DFT results

formula; symmetry; theory; remark; Pugh's ratio B/G; P-wave velocity VP [km/s]; speed of sound (transverse waves) [km/s]; Debye sound velocity vD [km/s]; θD [K]; κph,min [W/m·K]
Rh4Zn2GaGe; P4/mmm; r²SCAN; metallic, and in good metals electrons carry most of the heat; 2.33; 5.59; 2.92; 3.27; 410; 1.1